DFT results

According to r2SCAN, YAg(CO3)2 (space group C2/c, No. 15) has an rms displacement of Ag along the a axis at 298 K of 0.148 Å, an rms displacement of Ag along the b axis at 298 K of 0.167 Å, an rms displacement of Ag along c at 298 K of 0.163 Å, an rms displacement of Y along the a axis at 298 K of 0.077 Å, an rms displacement of Y along the b axis at 298 K of 0.094 Å and an rms displacement of Y along c at 298 K of 0.080 Å.
At the r2SCAN+rVV10 level, BaCa2Sb2 (space group P-3m1) (at 300 K) shows an upper cut-off frequency enclosing 50% of the integrated spectral thermal conductivity κ(ω) of 47 cm^-1 and an upper cut-off frequency enclosing 90% of the integrated spectral thermal conductivity κ(ω) of 74 cm^-1.
At the r2SCAN+U level, BaSr2CrO5 (space group I4/mcm, No. 140) shows a phonon free energy at 50 K of 50 meV/atom, a phonon free energy at 100 K of 48 meV/atom, a phonon free energy at 200 K of 33 meV/atom, a phonon free energy at 298 K of 10 meV/atom, a phonon free energy at 600 K of -102 meV/atom and a phonon free energy at 1000 K of -306 meV/atom.
According to r2SCAN, SrCaTiO4 (space group I4mm, No. 107) has an electron polaron coupling constant α of 3.03, an e⁻ polaron binding energy of 208 meV, a dimensionless Fröhlich hole–phonon coupling constant of 4.21, a hole polaron binding energy of 304 meV and a ⟨ħω_LO⟩ of 67 meV.
According to r2SCAN, La2CF2 (space group P-3m1) has a static εr of 78.
According to r2SCAN+rVV10, β-FeSe (space group P4/nmm, No. 129) has an a-axis thermal pressure coefficient at room temperature of 1.5 MPa/K, a thermal pressure coefficient along the b axis at room temperature of 1.5 MPa/K and a thermal pressure coefficient along the c axis at room temperature of 0.87 MPa/K.
According to r2SCAN+rVV10, SrCaMgAs2 (space group Cmc2_1, No. 36) (at 600 K) has an upper cut-off frequency enclosing 50% of the integrated spectral thermal conductivity κ(ω) of 49 cm^-1 and an upper cut-off frequency enclosing 90% of the integrated spectral thermal conductivity κ(ω) of 125 cm^-1.
According to r2SCAN+U, GaVF6 (space group R-3, No. 148) (at 300 K) has a grain-interior phonon thermal conductivity parallel to a at 100 nm grain size of 6.5 W/mK, an intragrain lattice thermal conductivity along b for a grain size of 100 nm of 6.5 W/mK and a lattice contribution to the thermal conductivity along c within one grain of size 100 nm of 8.8 W/mK.